Computed values

HSE06 hybrid DFT run on gallium nitride, fluorine–hydrogen complex (F_i–H_i), spin state with total moment 0 μB for defect charge +2 and 1 μB for defect charge +1 (remark: the same atoms are lower as another defect; it has rearranged away from the named sites; one vibration describes it poorly; such barriers missed their lab check, and real ones can be far lower) finished: Eb,p (classical, CC diagram, q = +1 before capture) = 0.64 eV
HSE06 hybrid DFT run on ordered Hf0.5Zr0.5O2 (No. 7), substitutional gold on the hafnium site, spin state with total moment 1 μB for defect charge 0 and 0 μB for defect charge -1 (remark: from an extrapolated curve; such barriers missed their lab check, and real ones can be far lower) finished: classical barrier to electron trapping by the defect in charge state 0, from configuration-coordinate curves = 2.25 eV
HISS run on hexagonal lanthanum oxide (No. 164), substitutional carbon on the oxygen site, spin magnetic moments of 1 and 2 μB in charge states +3 and +2, respectively, metastable in charge state +3 (remark: one charge is never the lowest (negative U); the host also self-traps holes; such barriers missed their lab check, and real ones can be far lower) finished: Eb,p (classical, CC diagram, q = +2 before capture) = 0.25 eV, Marcus barrier for valence-band hole capture by the +2 charge state = 0.25 eV
r2SCAN meta-GGA run on monoclinic hafnium oxide (No. 14), scandium–vacancy complex (Sc_Hf–V_O), O site in a shell of 3 Hf, mean radius 2.08 Å, charge states 0 and -1 with net moments of 1 μB and 0 μB respectively, the -1 state being metastable (remark: such barriers missed their lab check, and real ones can be far lower) finished: classical barrier to electron trapping by the defect in charge state 0, from configuration-coordinate curves = 0.00 eV, Marcus barrier for conduction-band electron capture by the 0 charge state = 0.00 eV
HSE06 hybrid DFT run on alpha-quartz SiO2 (P3221), N on O's site next to interstitial Li, net spin 1 μB at charge -1 and 0 μB at charge -2, in a metastable form at charge -2 (remark: one charge is never the lowest (negative U); the pair isn't bound at some charges; such barriers missed their lab check, and real ones can be far lower) finished: classical barrier to electron trapping by the defect in charge state -1, from configuration-coordinate curves = 0.39 eV
HSE06 hybrid DFT run on beta-Ga2O3 (C2/m), Co on Ga's site, on the Ga site with 6 O neighbours at a mean 2.00 Å, net spin 2 μB at charge 0 and 3 μB at charge -1, in a metastable form at charge 0 (remark: a lower electronic state was found; such barriers missed their lab check, and real ones can be far lower) finished: classical barrier to electron trapping by the defect in charge state 0, from configuration-coordinate curves = 0.13 eV, Marcus barrier for conduction-band electron capture by the 0 charge state = 0.15 eV
DD-r2SCAN run on 4H-silicon carbide (No. 186), sulfur–carbon complex (S_C–C_i), h configuration on the C sublattice, M(q = 0) = 0 μ_B, M(q = -1) = 1 μ_B (remark: it has rearranged away from the named sites; from an extrapolated curve; such barriers missed their lab check, and real ones can be far lower) finished: classical barrier to electron trapping by the defect in charge state 0, from configuration-coordinate curves = 0.01 eV, Marcus barrier for conduction-band electron capture by the 0 charge state = 0.01 eV
HSE06 hybrid DFT run on MgO (Fm-3m), Cu on Mg's site, net spin 1 μB at charge 0 and 0 μB at charge -1 (remark: from an extrapolated curve; such barriers missed their lab check, and real ones can be far lower) finished: Eb,p (classical, CC diagram, q = -1 before capture) = 1.16 eV
DD-r2SCAN run on silicon, germanium–carbon complex (Ge_Si–C_i), spin state with total moment 1 μB for defect charge +1 and 0 μB for defect charge 0 (remark: such barriers missed their lab check, and real ones can be far lower) finished: classical barrier to electron trapping by the defect in charge state +1, from configuration-coordinate curves = 1.34 eV, Marcus barrier for conduction-band electron capture by the +1 charge state = 1.26 eV, Marcus barrier for valence-band hole capture by the 0 charge state = 0.12 eV
HISS run on c-boron nitride, boron on the nitrogen site, spin state with total moment 1 μB for defect charge -1 and 0 μB for defect charge -2 (remark: such barriers missed their lab check, and real ones can be far lower) finished: classical barrier to electron trapping by the defect in charge state -1, from configuration-coordinate curves = 0.64 eV, Marcus barrier for conduction-band electron capture by the -1 charge state = 0.65 eV
DD-r2SCAN run on aluminum nitride, silicon–vacancy complex (Si_Al–V_Al), spin magnetic moments of 1 and 0 μB in charge states -1 and -2, respectively, metastable in charge state -1 (remark: such barriers missed their lab check, and real ones can be far lower) finished: classical barrier to electron trapping by the defect in charge state -1, from configuration-coordinate curves = 2.23 eV, Marcus barrier for conduction-band electron capture by the -1 charge state = 2.28 eV, Marcus barrier for valence-band hole capture by the -2 charge state = 1.30 eV
HSE06 hybrid DFT run on rutile TiO2 (P42/mnm), Tc on Ti's site, net spin 2 μB at charge -1 and 3 μB at charge -2 (remark: depends on the cell's size; from an extrapolated curve; such barriers missed their lab check, and real ones can be far lower) finished: classical barrier to electron trapping by the defect in charge state -1, from configuration-coordinate curves = 0.06 eV, Marcus barrier for conduction-band electron capture by the -1 charge state = 0.06 eV